DFT results

According to HSE06 on r2SCAN+rVV10 geometries, 6L WSe2 with layer sequence AbA–BcB–CaC–BcB–CaC–BcB (bottom to top) (sites lettered from the bottom, anions in capitals) (remark: not checked against measurements) has a layer-projected weight of the valence band maximum (VBM) on layer 6 from the bottom of 4 %, an E_CBM(0.56 Γ→K) − E_vac (top side) of -3.590 eV, a layer 1 contribution to the CBM (layers counted from the bottom) of 11 %, a layer 2 contribution to the CBM (layers counted from the bottom) of 22 %, a layer 3 contribution to the CBM (layers counted from the bottom) of 24 % and a layer 4 contribution to the CBM (layers counted from the bottom) of 26 %.